DFT results

Compound & Symmetry & Case & experiment & Functional & Remark & Result \\
\hline
silicon disulfide & - & (110) film, approximately 14 Å thick & - & HSE & - & EA 4.0 eV \\
CdZnS2 & R3m, No. 160 & neutral S monovacancy (next to 1 Cd and 3 Zn), 28-site supercell & - & HSE06@PBE & - & calculated width of the largest electronic gap close to E_F 2.384 eV; calculated highest occupied to lowest unoccupied eigenvalue gap 2.384 eV \\
Al2TeSe & - & sheet & - & r²SCAN & doubtful & E_vac − E_VBM 5.4 eV \\
HfSeS & - & sheet & - & vdW-DF-cx & doubtful: it includes the strain energy of another functional's geometry & mixing energy relative to isostructural HfS2 and HfSe2 sheets 1.885 meV per atom \\
GeSi7 & R3, No. 146 & C on the Ge site, substitution level 1/4 & - & r²SCAN & - & substitution energy E_sub 1.2 eV \\
gold & Fm-3m, No. 225 & (0 0 1) surface, slab thickness = 6.1 Å & Au (Fm-3m): mean surface energy = 1.41 J/m² (at melting point, in vacuum, zero creep) & SevenNet-0 (machine-learned potential) & - & E_surf 0.9 J m-2 \\
CuPt-ordered Ga2PAs & R3m, No. 160 & (11-20) surface, slab thickness = 6.0 Å & - & PBE+D3(BJ) & doubtful: it includes the strain energy of another functional's geometry & E_surf 0.9 J m-2 \\
Al3Nb3N8 & Pm, No. 6 & - & - & PBE0 & - & calculated band-gap energy 3.5 eV \\
W3NbC3 & Cm, No. 8 & - & - & r²SCAN & - & average volume per atom 11 A^3/atom \\
ScZnInO4 & R3m, No. 160 & (11-20) surface, slab thickness = 8.5 Å & - & GGA-PBEsol & - & calculated minimum direct energy gap 1.890 eV \\
bcc lithium & - & - & shear modulus = 4.3 GPa (bcc), Young's modulus = 11.4 GPa (β (bcc, A2)), C11 = 13.42 GPa (bcc, single crystal, 298 K, adiabatic), C12 = 11.4 GPa (bcc, 298 K), C44 = 8.8 GPa (300 K), Poisson's ratio = 0.36 (bcc, 298 K) & PET-MAD-S 1.6 (machine-learned potential) & - & G_VRH 4.48 GPa; Young's modulus E in the Hill approximation 11.94 GPa; c11 13.35 GPa; c12 11.07 GPa; c44 10.12 GPa; Poisson's ratio (Hill) 0.332 \\
In2GaSbAs2 & P3m1, No. 156 & (11-20) surface, slab thickness = 8.8 Å & - & DFT-LDA & - & E_vac − E_VBM 5.0 eV \\
Ru & Fm-3m & (111) surface, 6.6 Å film & - & PET-MAD-S 1.6 (machine-learned potential) & - & E_surf 2.4 J m-2 \\
half-Heusler ZrCoSb & F-43m & Si substituting for Sb, 1 in 8 & - & r²SCAN & - & substitution energy E_sub 0.9 eV \\
CrRu2O6 & - & sheet & - & DFT-LDA & - & density of states within about 0.4 eV of the Fermi energy 0.936 states/eV per atom; spin polarisation of the electronic states near the Fermi level 14.85 %; largest single-site spin moment (m_max) 1.602 μ_B \\
Ba2Te3 & I41md, No. 109 & (1 1 0) surface, slab thickness = 7.0 Å & - & PET-OMAD-S (machine-learned potential) & - & E_surf 0.4 J m-2 \\